r2SCAN+rVV10 gives a surface Ta atom (bonded to 5 N, and to N of the adsorbate; 0.6 Å below the adsorbate-free surface's top heavy atom) beside intact adsorbed NH3 on distorted form of the adsorbate-free c-TaN(100) surface (surface concentration Γ = 0.65 nm⁻²) (remark: the thin slab distorts; the surface is metastable, as it has a lower form) a d_min(Ta–N) of 2.21 Å, a length of the longest tantalum–nitrogen bond of 2.27 Å and a Ta–N bond length to the adsorbate of 2.27 Å. r2SCAN+rVV10 on rescaled PBEsol geometries gives cleavage through a sheet of Ta on Co sites in the (0001) plane of Co in P63/mmc (4.78 Ta per nm² or 1 per 4 primitive cells of the plane, neutral cell, cut between atomic planes 1.98 Å apart) (remark: not checked against measurements) a change in unrelaxed cleavage energy per Ta atom with respect to the pristine crystal of 0.10 eV, a peak tensile stress in unrelaxed cleavage, approximated by the stress at PBEsol's peak-stress opening of 35.7 GPa and a relative change in cohesive strength vs. the pure crystal (estimated at the separation where the PBEsol traction peaks) of -3.1 %. r2SCAN on r2SCAN+rVV10 geometries predicts that an N atom (in C4H13N2O3Si; bonded to 2 C and Si; one of 2 alike) of the adsorbed product of the step O-SiH(NMe2)2* + O3 → O-SiH(NMe2)(NMeCH2-OOOH)* (earlier: SiH(NMe2)3 binds at O-H and loses NMe2 as HNMe2) on α-cristobalite SiO2(101) with 4.9 single silanols per nm² (coverage 0.61 per nm²) (remark: the product may have lower forms) has an initial-state Bader charge of N (no core hole) of -1.57 e, a net Bader charge of the core-ionized nitrogen atom, core-hole charge included of -1.34 e and an adsorbate's uptake of Bader electrons in response to core ionisation (overstates the charge transfer) of 0.09. r2SCAN ΔSCF on HSE06 geometries gives an O atom (bonded to 1 Ga at 1.89 Å, 1 W at 1.90 Å and 1 In at 2.22 Å; bonded to the added W; 6.3 Å into the amorphous InGaZnO4 from the other interface) at W on Ga's site with added H (charge +3; spin moment 1 μB; 6.8 Å into the amorphous InGaZnO4 from the interface) in a stack of a-SiO₂ on a-InGaZnO₄ (remark: atoms' shifts narrowly missed their lab check; one small model of the interface; the mean of any spin-split line; includes a wider rearrangement of the stack; an unsure alignment) a defect-induced shift in the O 1s binding energy of the same atom of 1.26 eV.